Calculated properties

Calculations on one H2 molecule in organosilicate glass (SiCOH) with one methyl group to three Si (modelled as Si30C10O55H30) (at one cell's lowest site, centred 2.77 Å from the nearest atom of the undisturbed glass, closest contact H to H 2.82 Å) with rev-vdW-DF2 on r2SCAN+rVV10 geometries (remark: not checked against measurements; the glass is a bond-switching model) yield a dissolution energy (referenced to the free gas, negative if favorable) of -0.13 eV. Calculations on the reaction SiH2Cl* → SiH2* + Cl* on Mo(321) with rev-vdW-DF2 (remark: this method missed its lab check; further bonds break past the saddle) yield a forward activation barrier from the adsorbed reactant of 0.14 eV. Calculations on the point defect Si_i in ordered Sc0.125Al0.875N [Cm] (chemically ordered alloy) with r2SCAN with HSE06 band edges (remark: a lower state may be missing; not converged with the cell's size; the host's gap may be too narrow) yield a (−/2−) CTL above the VBM of 4.29 eV and a (−/2−) CTL below the CBM of 1.06 eV. With B2GP-PLYP-D3(BJ)//ωB97X-D3(BJ), we obtain for the gas-phase dissociative electron attachment e⁻ + YH(vinyl)2 → Y(vinyl)2⁻ + H (remark: not checked against measurements) a minimum energy thermochemically required for the reaction at 0 K of 2.32 eV.